compound; symmetry; case; method; remark; result
restructured form of amorphous InGaZnO4 with OH, subsequently with OH swapped for Br at 3.4/nm²; -; recoil ejection of Zn from the surface, Zn kicked along the outward surface normal with 13.34 eV, bonded by 3 Zn-O and 1 Zn-Br bonds, 1.80 Å beneath the topmost atom, 1.16 nm² supercell, T = 0 K, single trajectory; r2SCAN molecular dynamics; a learned potential made the glass; "increase in potential energy at t = 73.02 fs 6.49 eV; increase in potential energy at t = 89.52 fs 7.41 eV; increase in potential energy at t = 109.02 fs 8.27 eV; increase in potential energy at t = 136.02 fs 9.37 eV; increase in potential energy at t = 175.02 fs 10.07 eV; increase in potential energy at t = 235.02 fs 10.50 eV"
amorphous 2:3:1 indium-gallium-zinc oxide; -; O atom (bonded to 2 In and 1 Ga at 1.84 to 2.12 Å), non-defective cell, melt-quench realization 7; DFT-r2SCAN; "such values missed their lab check; a learned potential made the glass"; "¹⁷O quadrupole coupling constant (C_Q) 4.82 MHz; ηQ 0.18"
wurtzite AlN; No. 186; complex formed by a Si dopant on an Al site and a Zr dopant on an Al site, charge 0, spin 1, about C1 symmetry, nucleus: Si with 4 N at 1.71 to 1.79 Å, part of the defect, 3.2 Å from the atom with the most spin; DFT-HSE06; -; "Voronoi spin population of the atom 0.026 electrons; integrated s spin density inside the atomic PAW sphere 0.005 electrons; PAW-sphere p spin population of the atom 0.008 electrons; atomic d spin population ρd (PAW sphere) 0.003 electrons"
InN (000-1) surface, 2×2, In adatoms, otherwise adsorbate-free; -; "reaction N2H4(g) → N2H3* + H* (dissociative adsorption; N2H3 goes to the In adatom and H to the N rest atom) at an adatom and the nearest rest atom (bare In and bare N), 1.30 nm² supercell"; transition-state theory on rev-vdW-DF2//r2SCAN+rVV10; r2SCAN+rVV10 missed its lab check on barriers; "log10(k/s⁻¹) from the adsorbed state at 400 °C 12.1; log10(k/s⁻¹) from the adsorbed state at 550 °C 12.2; log10(k/s⁻¹) from the adsorbed state at 700 °C 12.3"